Calculated properties

B1 aluminum phosphide(311) surface; r²SCAN; surface energy σ: 0.5 J/m²
orthorhombic Cs₂GaSb₂(310) surface (Pnma); r2SCAN+rVV10; surface energy σ: 0.3 J/m²
monoclinic Cs₄Te₃S₃(201) surface (P2₁); r2SCAN+rVV10; surface energy σ: 0.3 J/m²
orthorhombic Co₇ZnB₄(013) surface (Amm2); r²SCAN; surface energy σ: 2.4 J/m²
hexagonal LaSb (lanthanum antimonide) (P6̄m2), (303̄1) surface; r²SCAN; surface energy σ: 0.8 J/m²
monoclinic RbSb₂O₄(PO₄) (C2/c), (100) surface; r²SCAN; surface energy σ: 0.7 J/m²
orthorhombic Cd₂GaAsS₂(130) surface (Cmc2₁); r2SCAN+rVV10; surface energy σ: 0.6 J/m²
orthorhombic Ba₂Ge₂Te₅(100) surface (Pna2₁); r2SCAN+rVV10; surface energy σ: 0.5 J/m²
tetragonal CdScTe(001) surface (P4/nmm); r2SCAN+rVV10; surface energy σ: 0.5 J/m²
CuCo4InSe8 (F-43m), (100) surface, no spin; r²SCAN (remark: may be polar); surface energy σ: 0.5 J/m²
Na3Li3Lu4O9 (P21/m), (10-3) surface; r²SCAN; surface energy σ: 0.8 J/m²
hexagonal W₃Be₄C₅(0001) surface (P6̄m2); r²SCAN; surface energy σ: 1.5 J/m²